With DFT-HSE06, we obtain for the (11-20) surface of Ni2AuInSb (P3m1) (4.2 Å film) (remark: doubtful: it includes the strain energy of another functional's geometry) a surface energy of 1.02 J/m².
Calculations on cubic ZrRuCoGa(110) (F-43m) (t_film = 8.6 Å) with DFT-r2SCAN yield a surface energy of 2.16 J/m².
With HISS, we obtain for rhombohedral MgZn4S4Te(11-20) (R3m) (t_film = 3.9 Å) (remark: doubtful: it includes the strain energy of another functional's geometry) a surface energy of 0.32 J/m².
Calculations on cubic KNa2Sb(110) (Fm-3m) (t_film = 10.9 Å) with DFT-PBEsol yield a surface energy of 0.37 J/m².
Calculations on triclinic CaSbO4(110) (P-1) (t_film = 11.4 Å) with DFT (LDA) (remark: doubtful: it includes the strain energy of another functional's geometry) yield a surface energy of 0.86 J/m².
With SevenNet-l3i5+D3(BJ) (machine-learned potential), we obtain for tetragonal SnGeO4(110) (I4_1md) (t_film = 9.2 Å) a surface energy of 1.15 J/m².
Calculations on tetragonal HfZr3VN5(110) (I4mm) (t_film = 6.7 Å) with DFT-HSE06 (remark: not the ground state; doubtful: it includes the strain energy of another functional's geometry) yield a surface energy of 1.68 J/m².
With SOGGA, we obtain for tetragonal CoNi2Zn(100) (I4/mmm) (t_film = 7.1 Å) (remark: doubtful: it includes the strain energy of another functional's geometry) a surface energy of 2.40 J/m².
With DFT-HSE06, we obtain for tetragonal Ru2RhNi2Al5(110) (P4mm) (t_film = 4.2 Å) (remark: doubtful: it includes the strain energy of another functional's geometry) a surface energy of 2.25 J/m².
Calculations on rhombohedral CdGa4Sb4S(11-20) (R3m) (t_film = 8.6 Å) with MACE-MPA-0+D3(BJ) (machine-learned potential) yield a surface energy of 0.59 J/m².
Calculations on monoclinic AgSn2As3(010) (Cc) (t_film = 19.2 Å) with PET-OMat-S (machine-learned potential) yield a surface energy of 0.41 J/m².
With optB88-vdW, we obtain for rock-salt SnSe(110) (t_film = 6.3 Å) a surface energy of 0.61 J/m².